Calculated properties

Task: estimate the r²SCAN result for the recoil ejection of Cl from the surface of clean Mo(110) + 10.7 Cl/nm² (kick along the outward normal to the Cl atom, which has 1 Cl-Mo bond to the surface and is outermost, 0.84 nm² cell at 0 K).
Answer: chlorine–molybdenum bond length to the surface before the kick 2.38 Å, net Bader charge of the kicked chlorine atom prior to recoil -0.55 e and average net atomic charge (Bader) per Mo atom bonded to it before the recoil is applied 0.32 e

Task: estimate the r2SCAN+rVV10 on rescaled rev-vdW-DF2 geometries result for substitutional Ir at the Nb site 3.3 Å below the Si-terminated NbSi$_2$(10$\bar{1}$2) surface (remark: the same calculation in rev-vdW-DF2 missed its lab check on pure metals).
Answer: E$_{sub}$ (Ir replacing Nb, solid Ir and Nb as references) 0.72 eV and segregation energy ΔE$_{seg}$ referenced to a like site 4.1 Å beneath the surface (negative values favour this site) -0.36 eV

Q: What does r2SCAN+rVV10 give for the band of the antisymmetric N-H stretch of weakly hydrogen-bonded NH2 bonded to Si (7 modes per cell) at the reacting site before the step N-H* + HfI4 → N-HfI3* + HI on β-Si3N4(0001) with 6.0 NH2 and 6.0 NH per nm² (1.5 nm² cell) (remark: such values missed their lab check in r2SCAN+rVV10)?
A: The harmonic freq. (intensity-weighted avg.) is 3600 1/cm and the harmonic frequency with H replaced by D is 2654 1/cm.

Task: estimate the r2SCAN+rVV10 on rev-vdW-DF2 geometries result for an ordered monolayer of the alcohol C12H26O (R-OH → RO* + H*, R = dodecyl, H* on a surface anion) on pristine (010) surface of β-Ga$_2$O$_3$ (2.91 molecules per nm², 2 per cell) (remark: not checked against measurements; the uncoated surface has a lower, rebuilt form).
Answer: reaction energy per molecule relative to the uncoated surface and gas-phase molecules (negative = favorable) -3.12 eV

Q: What does LC-ωPBE-D3(BJ)/SMD//B3LYP-D4 give for the breaking by F⁻ in the presence of NH$_4$⁺, in water, of the Si-Si bond of an edge SiHF-Si on a ten-atom silicon cage capped with H (a (100)-face cluster model of silicon) (3 further explicit waters, etchant at 1 mol/L, its parts already together, an alternative to the lowest path found, associative path) (remark: this method missed its lab check; rough, as a constrained structure stands in for a saddle)?
A: The ΔG‡ at 25 °C (maximum rise in G from the reactants or any prior minimum) is 81.5 kJ/mol.

Q: What does r²SCAN give for the (N$_{O}$ + Hf$_{Al}$) complex in α-aluminium oxide (in its lowest form at each charge) (remark: the supercell may bias an open shell's anisotropy; not checked against measurements)?
A: The linear strain dependence of the formation energy under in-plane biaxial tension on (001), defect charge +1, Fermi level pinned at the valence band edge is -254 meV/%, the dE_f/dε for uniaxial stress ∥ [100] (ε > 0 in tension, q = +1, E$_F$ = E$_{VBM}$, min. over orientations) is -105 meV/% and the maximum strain derivative of the defect formation energy over orientations, uniaxial tension along [100], charge state +1, Fermi level at the VBM is -82 meV/%.

Q: What does r²SCAN give for an O atom (bonded to 3 In and 1 Ga; 2.66 Å from the defect) at an O vacancy with one H 2.8 Å away (charge -1; as H on metal; the missing O was bonded to 3 In; the metals nearest to the vacant site are In at 1.6 Å, In at 1.8 Å, In at 2.3 Å, In at 3.2 Å and Ga at 3.6 Å) in amorphous 3:1:1 indium-gallium-zinc oxide (remark: not checked against measurements; a learned potential made the glass; it may ionize in a larger cell; metals trap two of the electrons, and in HSE06 such forms are almost never as stable as charge +1; without the cell's charged background, about 0.2 eV higher per unit of positive charge; with the core hole its sign may differ)?
A: The initial-state O 1s core-level binding energy shift relative to the O average in the defect-free film is 0.03 eV and the initial-state O 1s core-level binding energy shift relative to the same atom in the defect-free structure is 0.23 eV.

Task: estimate the r²SCAN result for CdTe (F-43m) with Br on 6.25% of the Te sites (9.0×10²⁰ cm⁻³) (periodic array of neutral dopants, at the undoped r2SCAN+rVV10 lattice) (remark: not checked against measurements; rough, as the carriers share unlike valleys).
Answer: average relative lattice constant change expected on relaxing the supercell 0.260 %, fractional lattice constant change divided by dopant number density 2.88 Å³ and calculated lattice-strain contribution to the doping-induced band gap change -0.025 eV

Q: What does r2SCAN+rVV10 give for the reaction O-SiHCl2* + OH → O-SiCl2* + H2O (hydrogen abstraction by a radical; following O-H* + SiHCl3 → O-SiHCl2* + HCl; the grafted Si is bonded to one O of the surface) on (101) surface of α-cristobalite SiO$_2$ with 4.9 Q³ silanols per nm² (1.63 nm² cell) (remark: not checked against measurements; a higher saddle may lie on the way; depends by tenths of an eV on whether the radical is hydrogen-bonded; depends on whether the radical takes a hydrogen bond; the saddle covers only a later part of the step; the saddle covers only part of the step)?
A: The reverse energy barrier from the product state before desorption is 1.11 eV.

Task: estimate the r2SCAN molecular dynamics result for one impact of a neutral 25 eV Ar atom on GaN(0001), with three Cl for every four top Ga atoms (incident along the normal, on a line that passes 1.42 Å from Cl 1.8 Å above the top and 0.16 Å from Ga 0.1 Å below the top, slab at 0 K, depths below the host's highest atom, negative above it) (remark: one trajectory, not a mean).
Answer: E$_k$(slab) after 1.2 fs 0.00 eV, E$_k$(slab) after 7.1 fs 0.00 eV, E$_k$(slab) after 13 fs 0.01 eV, E$_k$(slab) after 19.2 fs 0.27 eV, E$_k$(slab) after 26.1 fs 2.57 eV and E$_k$(slab) after 34 fs 6.51 eV

Task: estimate the r²SCAN result for a Ga atom (with a share of the trapped electrons; neighbours O at 1.84, 1.88 and 1.88 Å; nearest metal In at 2.51 Å; 3.6 Å from the defect) at interstitial H (charge -1; as a hydroxyl; nearest metals Zn at 2.3 Å, Zn at 2.4 Å, In at 2.6 Å, Ga at 2.6 Å and Ga at 2.7 Å) in amorphous 2:3:1 indium-gallium-zinc oxide (remark: not checked against measurements; a learned potential made the glass; metals trap two of the electrons, and in HSE06 such forms are almost never as stable as charge +1; includes a lasting rearrangement of the glass; without the cell's charged background, about 0.2 eV higher per unit of positive charge; with the core hole its sign may differ).
Answer: initial-state Ga 1s core-level binding energy shift relative to the Ga average in the defect-free film -0.28 eV and initial-state Ga 1s core-level binding energy shift relative to the same atom in the defect-free structure 0.16 eV

Q: What does r2SCAN ΔSCF on r2SCAN+rVV10 geometries give for a surface Hf atom (bonded to 5 O and F, and to O of the adsorbate; 3.9 Å below the adsorbate-free surface's top heavy atom; one of 2 alike) beside adsorbed atomic O on amorphous HfO2 with 6.7 F per nm² (coverage 0.84 per nm²) (remark: its lab check passed, but had no case like this; one small patch, and a learned potential made the glass; the surface is metastable, as it has a lower form; a bond of the surface opens; less sure for a transition metal in a compound)?
A: The Hf 4f7/2 binding energy shift relative to the substrate peak is 0.48 eV, the Hf 4f7/2 core-level shift excluding final-state screening, relative to the same line of the substrate is 0.45 eV and the final-state (screening) contribution to the Hf 4f7/2 binding energy shift from the substrate line is 0.03 eV.